Calculated properties

Task: estimate the DFT-PBEsol result for the (111) facet of Ba$_2$Si in Fm$\bar{3}$m, cubic (d$_{slab}$ = 9.3 Å).
Answer: ionization potential 2.06 eV